Simulation summary

* BaSi₆ [Cmcm]: r²SCAN wavelength of the dip in reflectivity 630 nm, reflectivity at the bottom of the spectral dip 40 %
* Ba₂Ag₃ZnSn₄ [P4̄m2]: r²SCAN wavelength of the dip in reflectivity 610 nm, reflectivity at the bottom of the spectral dip 41 %
* Ti₃CN₂ [Immm]: r²SCAN wavelength of the dip in reflectivity 580 nm, reflectivity at the bottom of the spectral dip 24 %
* Sc₄GaCSb [Cmcm]: r²SCAN wavelength of the dip in reflectivity 560 nm, reflectivity at the bottom of the spectral dip 40 %
* LaRuRh₂Ga₄ [R3̄m]: r²SCAN wavelength of the dip in reflectivity 580 nm, reflectivity at the bottom of the spectral dip 44 %
* Mg₂Pt₂Zn [Immm]: r²SCAN wavelength of the dip in reflectivity 580 nm, reflectivity at the bottom of the spectral dip 44 %
* LaY₄Se₅ [C2/m]: r²SCAN wavelength of the dip in reflectivity 390 nm, reflectivity at the bottom of the spectral dip 6 %
* ZrMnNi6 [P4/mmm]: r²SCAN wavelength of the dip in reflectivity 480 nm, reflectivity at the bottom of the spectral dip 59 %
* Sc₃RhZn₃Ge₂ [P6̄2m]: r²SCAN wavelength of the dip in reflectivity 550 nm, reflectivity at the bottom of the spectral dip 41 %
* Ti₄Pd₄Zn [I4/mmm]: r²SCAN wavelength of the dip in reflectivity 670 nm, reflectivity at the bottom of the spectral dip 51 %
* Ru2InSi [P4/mmm]: r²SCAN wavelength of the dip in reflectivity 720 nm, reflectivity at the bottom of the spectral dip 38 %
* ScHfRh₂ [Fm3̄m]: r²SCAN wavelength of the dip in reflectivity 430 nm, reflectivity at the bottom of the spectral dip 31 %